Simulation summary

## Ag in place of one Mo atom 5.0 Å below the Si-terminated tetragonal MoSi2(112) surface
RPBE on rescaled rev-vdW-DF2 geometries results
remark: the same calculation in rev-vdW-DF2 missed its lab check on pure metals
energy to replace one molybdenum atom with silver using the elemental solids as reservoirs: 3.73 eV

## F_Co defect 3.8 Å beneath the Si-terminated (111) surface of CoSi2, F moves off-site on relaxation
r²SCAN+rVV10 on rescaled rev-vdW-DF2 geometries results
remark: the same calculation in rev-vdW-DF2 missed its lab check on pure metals; the thin clean slab is slightly more stable with its upper planes slid
substitution energy with F referenced to HF(g) − ½ H2(g) and Co to ferromagnetic bulk Co: 2.51 eV

## O in place of one Pd atom 4.5 Å below the Pd(111) surface, O relaxes off the site
rev-vdW-DF2 results
remark: this method missed its lab check on pure metals
incorporation energy of O in place of Pd (vs. gaseous H2O less H2 for O, crystalline Pd for the removed atom): 3.35 eV

## substitutional Sc at the Si site 2.5 Å below the Ni/Si-terminated NiSi(111) surface, unit cell with b < a < c
rev-vdW-DF2 results
remark: this method missed its lab check on pure metals
energy to replace one silicon atom with scandium using the elemental solids as reservoirs: -0.14 eV
segregation energy relative to the equivalent site 4.9 Å below the surface (negative if this site is favored): -0.19 eV

## single Sb-for-Mo substitution in the uppermost atomic plane of Mo(110)
RPBE on rescaled rev-vdW-DF2 geometries results
remark: the same calculation in rev-vdW-DF2 missed its lab check on pure metals
formation energy of substitutional Sb at the Mo site relative to SbH3(g) − 3/2 H2(g) and Mo(s): -2.76 eV
segregation energy relative to the equivalent site 4.4 Å below the surface (negative if this site is favored): -2.60 eV

## Ru_Si defect in the topmost plane of the Si-terminated (111) surface of NiSi2, Ru moves off-site on relaxation
rev-vdW-DF2 results
remark: this method missed its lab check on pure metals
energy to replace one silicon atom with ruthenium using the elemental solids as reservoirs: 0.21 eV
segregation energy relative to the equivalent site 4.6 Å below the surface (negative if this site is favored): -0.02 eV

## one iodine atom incorporated in MnP-type RhSi at the silicon lattice site 4.2 Å below the (011) surface terminated by silicon, unit cell with b < a < c
BEEF-vdW on rescaled rev-vdW-DF2 geometries results
remark: the same calculation in rev-vdW-DF2 missed its lab check on pure metals; a whole plane shifted sideways, so it may depend on the slab's size
I_Si defect formation energy with chemical potentials fixed by gas-phase HI minus ½ H2 for I and the elemental solid for Si: 3.13 eV

## one Ti atom filling a monovacancy 2.2 Å beneath the W(110) surface
r²SCAN+rVV10 on rescaled rev-vdW-DF2 geometries results
remark: the same calculation in rev-vdW-DF2 missed its lab check on pure metals
energy to replace one tungsten atom with titanium using the elemental solids as reservoirs: -0.81 eV
segregation energy relative to the equivalent site 4.4 Å below the surface (negative if this site is favored): 0.05 eV

## substitutional indium impurity on a host site 4.6 Å below the stepped (211) face of iridium
BEEF-vdW on rescaled rev-vdW-DF2 geometries results
remark: the same calculation in rev-vdW-DF2 missed its lab check on pure metals
formation energy of substitutional In at the Ir site relative to InH3(g) − 3/2 H2(g) and Ir(s): -1.21 eV

## Ir_Ru defect 1.3 Å beneath the Al-terminated (100) surface of RuAl
RPBE on rescaled rev-vdW-DF2 geometries results
remark: the same calculation in rev-vdW-DF2 missed its lab check on pure metals
energy to replace one ruthenium atom with iridium using the elemental solids as reservoirs: -0.63 eV

## substitutional Ir at a top-layer Si site of the Si-terminated C54-TiSi2(111) surface, axes chosen so that a < b < c
r²SCAN+rVV10 on rescaled rev-vdW-DF2 geometries results
remark: the same calculation in rev-vdW-DF2 missed its lab check on pure metals; the clean surface is partly reconstructed
energy to replace one silicon atom with iridium using the elemental solids as reservoirs: 0.73 eV
segregation energy relative to the equivalent site 4.4 Å below the surface (negative if this site is favored): 0.23 eV

## substitutional zinc impurity on a host site 0.8 Å below the stepped (10-15) face of ruthenium
r²SCAN+rVV10 on rescaled rev-vdW-DF2 geometries results
remark: the same calculation in rev-vdW-DF2 missed its lab check on pure metals
energy to replace one ruthenium atom with zinc using the elemental solids as reservoirs: -0.68 eV
segregation energy relative to the equivalent site 3.9 Å below the surface (negative if this site is favored): -1.02 eV

## O_Si defect in the topmost plane of the Si-terminated (011) surface of IrSi, unit cell with b < a < c, O leaves the site during geometry optimization
RPBE on rescaled rev-vdW-DF2 geometries results
remark: the same calculation in rev-vdW-DF2 missed its lab check on pure metals; a whole plane shifted sideways, so it may depend on the slab's size
incorporation energy of O in place of Si (vs. gaseous H2O less H2 for O, crystalline Si for the removed atom): 3.07 eV
segregation energy relative to the equivalent site 4.5 Å below the surface (negative if this site is favored): -2.08 eV

## Al-terminated Al3Ti(110) slab with Sn substituted at one Al site 4.0 Å below the surface
BEEF-vdW on rescaled rev-vdW-DF2 geometries results
remark: the same calculation in rev-vdW-DF2 missed its lab check on pure metals
substitution energy E_sub (Sn from solid α-Sn, Al to solid Al): 0.73 eV

## Al in place of one Co atom 2.1 Å below the Al/Co-terminated CoAl(110) surface
r²SCAN+rVV10 on rescaled rev-vdW-DF2 geometries results
remark: the same calculation in rev-vdW-DF2 missed its lab check on pure metals; the slab may have a lower magnetic state
Al-on-Co substitutional formation energy E_form with chemical potentials from the elemental solids (Co ferromagnetic): 0.86 eV
segregation energy relative to the equivalent site 4.1 Å below the surface (negative if this site is favored): -0.88 eV

## substitutional Sb on the Ti site in amorphous Ti42C17N41, unweighted average over sites
r2SCAN results
remark: not checked against measurements; a learned potential made the glass
site-substitution energy against elemental bulk Sb and Ti: 6.16 eV

## single Zn-for-Rh substitution in the uppermost atomic plane of Rh(110)
rev-vdW-DF2 results
remark: this method missed its lab check on pure metals
energy to replace one rhodium atom with zinc using the elemental solids as reservoirs: -1.36 eV
segregation energy relative to the equivalent site 5.2 Å below the surface (negative if this site is favored): -0.89 eV

## substitutional Ru at the Ni site 4.2 Å below the Al/Ni-terminated NiAl(110) surface
rev-vdW-DF2 results
remark: this method missed its lab check on pure metals
Ru-on-Ni substitutional formation energy E_form with chemical potentials from the elemental solids (Ni ferromagnetic): 0.02 eV

## substitutional La on the Ta site in amorphous Ru50Ta50, unweighted average over sites
r2SCAN results
remark: not checked against measurements; a learned potential made the glass; only 2 sites gave a value
site-substitution energy against elemental bulk La and Ta: 2.07 eV

## one P atom filling a monovacancy 5.4 Å beneath the Cu(100) surface
RPBE on rescaled rev-vdW-DF2 geometries results
remark: the same calculation in rev-vdW-DF2 missed its lab check on pure metals
formation energy of substitutional P at the Cu site relative to PH3(g) − 3/2 H2(g) and Cu(s): 0.28 eV

## Ta in place of one Ir atom 2.3 Å below the Al/Ir-terminated IrAl(110) surface
rev-vdW-DF2 results
remark: this method missed its lab check on pure metals
energy to replace one iridium atom with tantalum using the elemental solids as reservoirs: 1.53 eV
segregation energy relative to the equivalent site 4.4 Å below the surface (negative if this site is favored): -1.36 eV

## O in place of one Ta atom 4.2 Å below the Si-terminated TaSi2(10-12) surface, O relaxes off the site
rev-vdW-DF2 results
remark: this method missed its lab check on pure metals
incorporation energy of O in place of Ta (vs. gaseous H2O less H2 for O, crystalline Ta for the removed atom): 3.83 eV

## single Nb_Al defect in the first atomic layer of Al3Sc(111) (Al/Sc termination)
rev-vdW-DF2 results
remark: this method missed its lab check on pure metals
energy to replace one aluminum atom with niobium using the elemental solids as reservoirs: 1.61 eV
segregation energy relative to the equivalent site 4.9 Å below the surface (negative if this site is favored): 0.43 eV

## one bromine atom incorporated on the aluminum sublattice of RhAl at 4.3 Å below the Al/Rh-terminated (110) face
RPBE on rescaled rev-vdW-DF2 geometries results
remark: the same calculation in rev-vdW-DF2 missed its lab check on pure metals
Br_Al defect formation energy with chemical potentials fixed by gas-phase HBr minus ½ H2 for Br and the elemental solid for Al: 6.40 eV

## P_Al defect 2.7 Å beneath the Al-terminated (110) surface of γ-TiAl, Miller indices in the 4-atom cell setting
rev-vdW-DF2 results
remark: this method missed its lab check on pure metals
formation energy of substitutional P at the Al site relative to PH3(g) − 3/2 H2(g) and Al(s): -0.73 eV
segregation energy relative to the equivalent site 5.5 Å below the surface (negative if this site is favored): 0.10 eV

## Ge in place of one N atom 4.8 Å below the N-terminated ε-TaN(10-11) surface
rev-vdW-DF2 results
remark: this method missed its lab check on pure metals
substitution energy (Ge taken from solid Ge, N returned to gaseous NH3 minus 3/2 H2): 6.42 eV

## As in place of one Ta atom 1.3 Å below the Al-terminated Al3Ta(110) surface, As relaxes off the site
RPBE on rescaled rev-vdW-DF2 geometries results
remark: the same calculation in rev-vdW-DF2 missed its lab check on pure metals
formation energy of substitutional As at the Ta site relative to AsH3(g) − 3/2 H2(g) and Ta(s): 1.25 eV
segregation energy relative to the equivalent site 4.0 Å below the surface (negative if this site is favored): -0.57 eV

## O substituting for one Al atom at a depth of 2.3 Å in Al-terminated θ-CuAl2(001), O moves off-site on relaxation
rev-vdW-DF2 results
remark: this method missed its lab check on pure metals; metastable, as the impurity lies lower away from the site
incorporation energy of O in place of Al (vs. gaseous H2O less H2 for O, crystalline Al for the removed atom): -0.52 eV
segregation energy relative to the equivalent site 4.7 Å below the surface (negative if this site is favored): 0.08 eV

## substitutional In on the W site in amorphous WN, unweighted average over sites
PBEsol on r²SCAN geometries results
remark: not checked against measurements; a learned potential made the glass
site-substitution energy against elemental bulk In and W: 2.33 eV

## substitutional Ni at the Si site 3.0 Å below the Co/Si-terminated CoSi(100) surface
RPBE on rescaled rev-vdW-DF2 geometries results
remark: the same calculation in rev-vdW-DF2 missed its lab check on pure metals; the clean slab may be magnetic
substitution energy relative to bulk Si and ferromagnetic bulk Ni: 1.54 eV

## P in place of one Mo atom 1.5 Å below the Si-terminated Mo3Si(110) surface, P relaxes off the site
r²SCAN+rVV10 on rescaled rev-vdW-DF2 geometries results
remark: the same calculation in rev-vdW-DF2 missed its lab check on pure metals
formation energy of substitutional P at the Mo site relative to PH3(g) − 3/2 H2(g) and Mo(s): 0.16 eV
segregation energy relative to the equivalent site 4.1 Å below the surface (negative if this site is favored): -0.84 eV

## δ-Ni2Si(100) slab in which one Ni atom 0.7 Å below the Ni-terminated surface is replaced by Ga, unit cell with b < a < c, Ga leaves the site during geometry optimization
r²SCAN+rVV10 on rescaled rev-vdW-DF2 geometries results
remark: the same calculation in rev-vdW-DF2 missed its lab check on pure metals; the clean slab may be magnetic
substitution energy of Ga for Ni (Ga referenced to gas-phase GaH3 minus 3/2 H2, Ni to ferromagnetic bulk Ni): -1.54 eV